Calculated properties

With r²SCAN+U, we obtain for WGd<sub>2</sub>O<sub>6</sub> (P2<sub>1</sub>2<sub>1</sub>2<sub>1</sub>) an incompressibility of 142 GPa. With r²SCAN, we obtain for Cu<sub>7</sub>Li<sub>3</sub>P<sub>4</sub> (R3m) an incompressibility of 97 GPa. Calculations on HfLa<sub>3</sub>Sb<sub>5</sub> (P6<sub>3</sub>/mcm) with r²SCAN+rVV10 yield an incompressibility of 66 GPa. With GGA-PBEsol, we obtain for BiIn<sub>2</sub>As (I-42d) an incompressibility of 44 GPa. With r²SCAN, we obtain for K<sub>2</sub>SnSe<sub>2</sub>O<sub>8</sub> (R-3m) an incompressibility of 46 GPa. With r²SCAN, we obtain for In<sub>2</sub>IrSr (Cmcm) an incompressibility of 61 GPa. With r²SCAN, we obtain for V<sub>7</sub>RuAg<sub>8</sub>F<sub>48</sub> (R-3) an incompressibility of 17 GPa. With r²SCAN, we obtain for MnCeGe (P4/nmm) an incompressibility of 63 GPa. Calculations on BiAsO<sub>4</sub> (I4<sub>1</sub>/a) with r²SCAN yield an incompressibility of 143 GPa. Calculations on MgBa<sub>2</sub>B<sub>6</sub>O<sub>12</sub> (R-3) with r²SCAN yield an incompressibility of 68 GPa. With r²SCAN, we obtain for K2Ta5O9 (P4/mmm) an incompressibility of 214 GPa. Calculations on Zr<sub>2</sub>Ca<sub>3</sub>O<sub>7</sub> (Cmc2<sub>1</sub>) with r²SCAN+rVV10 yield an incompressibility of 147 GPa. With r²SCAN, we obtain for FeCo5Al4 (R-3m) an incompressibility of 186 GPa. With r²SCAN+rVV10, we obtain for Sr2MnSn2O8 (C2/m) an incompressibility of 121 GPa. Calculations on Hf<sub>3</sub>AlN<sub>4</sub> (Pm-3m) with r²SCAN+rVV10 yield an incompressibility of 261 GPa. With r²SCAN+rVV10, we obtain for BiCoO<sub>5</sub>As (P-1) an incompressibility of 78 GPa. With r²SCAN, we obtain for Zn<sub>3</sub>Zr<sub>3</sub>C (Fd-3m) an incompressibility of 134 GPa. With r²SCAN, we obtain for WInO<sub>4</sub> (P-1) an incompressibility of 30 GPa. With r²SCAN+rVV10, we obtain for Pr<sub>3</sub>CBr<sub>5</sub> (P-1) an incompressibility of 24 GPa. With r²SCAN, we obtain for CsGdCdS3 (Cmcm) an incompressibility of 27 GPa. With r²SCAN+rVV10, we obtain for Sc<sub>4</sub>AsTe<sub>3</sub> (P6<sub>3</sub>/mmc) an incompressibility of 76 GPa. Calculations on Hf<sub>3</sub>CBi (Cmcm) with r²SCAN yield an incompressibility of 126 GPa. With r²SCAN+rVV10, we obtain for Hf2Ti3Ge4 (Pnma) an incompressibility of 149 GPa. Calculations on Ba4Pd3Cu (Pmm2) with r²SCAN yield an incompressibility of 29 GPa. Calculations on Dy<sub>4</sub>GeSe<sub>3</sub> (I4/mmm) with r²SCAN yield an incompressibility of 82 GPa. With r²SCAN, we obtain for CrMgO<sub>4</sub> (C2/m) an incompressibility of 95 GPa. Calculations on InRu<sub>2</sub>Gd<sub>2</sub> (Immm) with r²SCAN yield an incompressibility of 103 GPa. Calculations on Rh<sub>6</sub>SrSi<sub>3</sub>As (P-6m2) with r²SCAN yield an incompressibility of 194 GPa. With r²SCAN+rVV10, we obtain for V3N2 (R-3c) an incompressibility of 305 GPa. With r²SCAN, we obtain for Zn<sub>2</sub>OSe (I-42d) an incompressibility of 98 GPa. Calculations on GaCsP (Immm) with r²SCAN yield an incompressibility of 23 GPa. Calculations on LaY4Ag5 (P4/mmm) with r²SCAN yield an incompressibility of 68 GPa.